First-principles data

amorphous Al2O3 with 7.2 OH groups/nm², C atom (bonded to 2 N, and to Al of the surface) of intact adsorbed 1,3-dimethylimidazol-2-ylidene, coverage 0.90 per nm² by r2SCAN on r2SCAN+rVV10 geometries (remark: one small patch, and a learned potential made the glass; the surface is metastable, as it has a lower form) -> C Bader charge (ground state) 0.63 e, C Bader charge (core-hole state, incl. hole charge) -0.17 e, Bader electrons gained by the adsorbate upon core-hole creation (overestimates the charge transfer) 0.13
CW [P-6m2], unsupported (0001) film with a thickness of 0.43 nm, made, 3 atomic layers, both faces W-terminated, 300 K, current along [11-20] by PBEsol + non-self-consistent spin-orbit coupling on rescaled r2SCAN geometries (remark: not checked against measurements) -> Sharvin conductance per unit width with EF shifted by -0.2 eV 3.33 G₀/nm, Sharvin conductance per unit width with EF shifted by -0.1 eV 3.18 G₀/nm, Sharvin conductance per unit width with EF shifted by +0.1 eV 4.33 G₀/nm, Sharvin conductance per unit width with EF shifted by +0.2 eV 5.55 G₀/nm
the gas-phase dissociative ionization e⁻ + HfCl(NH2)2 → Hf(NH2)2 + Cl⁺ + 2 e⁻ by B2GP-PLYP-D3(BJ)//ωB97X-D3(BJ) (remark: not checked against measurements; the spin-orbit correction may lower a closed shell slightly too much) -> reaction threshold energy from thermochemistry at 0 K 18.10 eV
HfO2/SiO2/strained-Si0.5Ge0.5(001) stack (Si in-plane lattice parameter), Si atom (bonded to 1 Si at 2.36 Å and 3 Ge at 2.38 to 2.39 Å; 7.4 Å into the Si0.5Ge0.5 from the Si0.5Ge0.5/SiO2 interface at the channel's lower face) in a stack by HSE06 (remark: one small model of the interface; the alloy is an ordered stand-in) -> IAO partial charge on Si in the ground state 0.07 e
gas-phase dissociative electron attachment e⁻ + MoMeCl5 → MoMeCl4⁻ + Cl by ωB97M-V//ωB97X-D3(BJ) (remark: not checked against measurements; far from the other functionals) -> reaction threshold energy from thermochemistry at 0 K -2.80 eV
free-standing (001) slab of monoclinic (P21/c) HfO2 with 6 cation layers, 2×1 cell, bare, doped with 1 La for Hf and 1 interstitial H per 53 Å² cell, dopants in the second cation layer by PBEsol on r2SCAN+rVV10 geometries (remark: not checked against measurements; includes a lasting rearrangement of the host; includes a move of the H to the surface) -> doping reaction energy (reactants: H2O and hexagonal La2O3, by-product: monoclinic HfO2) 0.179 eV per La, change in E_vac(dopant side) − E_vac(far side) due to doping -0.24 eV
Bi6 supported on H-capped Si(111), with a single H atom per top-layer Si atom, lowest form found, unreacted with the surface by PBEsol (remark: the same calculation in r2SCAN+rVV10 missed its lab check) -> binding energy per atom relative to free atoms (positive = bound) 2.44 eV, reaction energy for dissociation into adsorbed fragments of 4 and 2 atoms 1.66 eV, reaction energy for dissociation into adsorbed fragments of 3 and 3 atoms 3.04 eV
reaction H2O + GeF(GeH3)3 → GeH4 + GeF(OH)(GeH3)2 in aqueous solution, undissociated molecules at 1 mol/L in pure water, no explicit solvent by ωB97M-V/SMD//B3LYP-D4 (remark: checked against only a few measurements) -> free energy of reaction ΔGr (T = 25 °C) -13.1 kJ/mol, electronic energy change of the reaction 5.3 kJ/mol